Calculated properties

compound; space group; case; method; remark; result
Mg2BrCl3; C2/m; 2D form, 2-layer stack; PBE+D3(BJ); -; ionization potential 7.84 eV
MnIr (110) surface; P4/mmm; thickness t = 3.7 Å; GGA-PBE; doubtful: it includes the strain energy of another functional's geometry; E_surf 2.88 J/m²
rhodium aluminide; -; (110)-oriented slab, ~8 Å thick, outermost Al replaced by Zr; r²SCAN; -; density of states within about 0.2 eV of the Fermi energy 0.574 states/eV per atom
barium monosilicide (001) surface; Cmcm; thickness t = 8.2 Å; GGA-PBEsol; -; E_surf 0.66 J/m²